DFT results

We ran hybrid DFT (HSE06) on a (100) slab of orthorhombic perovskite O3SrZr (#62) (5.9 Å film) and found that its calculated VBM–CBM gap is 4.5 eV.
We ran PBE0@PBE on the (11-20) surface of CdZn2Te3 (P3m1) (8.7 Å film) and found that its calculated VBM–CBM gap is 3.3 eV.
When a (010) slab of Mo3Nb2W (#35) (4.5 Å film) is calculated with DFT (PBE), the calculated VBM–CBM gap is 0.0 eV.
When a sheet of GeSb4SnTe8 (#12) (1 layer) is calculated with DFT-LDA, the calculated VBM–CBM gap is 0.6 eV.
When AlInSe4Tl2 (#121) is calculated with HSE06@PBE, the calculated VBM–CBM gap is 1.2 eV.
We ran PBE+U on scheelite-type O4VY (#88) and found that its calculated VBM–CBM gap is 3.0 eV. Experimentally, O4VY (I41/amd) has a band gap of 3.7 eV (host lattice of activated phosphor).
We ran AM05 on AsLi6Sb (#38) and found that its calculated VBM–CBM gap is 0.5 eV.
When a (0001) slab of GeSn (#166) (21.2 Å film, hydrogen-capped) is calculated with PBE+D3(BJ), the calculated VBM–CBM gap is 0.0 eV.
We ran HSE06@PBE on Cd2HgF6 (Immm) and found that its calculated VBM–CBM gap is 4.0 eV.
When CsRbH2 (P4/mmm) is calculated with HSE06@PBE, the calculated VBM–CBM gap is 3.0 eV.
We ran hybrid DFT (HSE06) on a sheet of Bi2Sb4Se4Te5 and found that its calculated VBM–CBM gap is 1.0 eV.
When Mg3Se4Zn (#8) is calculated with DFT (PBE), the calculated VBM–CBM gap is 2.0 eV.